DFT results

DFT-PBEsol gives ordered AuZn0.5Cd0.5 in #10 a density of 13.95 g/cm³, a mean distance to the nearest neighbour of 2.831 Å, a mean distance from Cd to its 12 nearest neighbours of 2.891 Å and a mean distance from Zn to its 12 nearest neighbours of 2.891 Å.
RPBE gives InGa2Al2As5 in Imm2 a hole mass (harmonic mean over directions) of 0.177 m_e.